DFT results

AuInGa<sub>2</sub> (P2<sub>1</sub>/m, monoclinic) by DFT-r2SCAN -> N(E<sub>F</sub>) including spin-orbit coupling 0.31 per eV per atom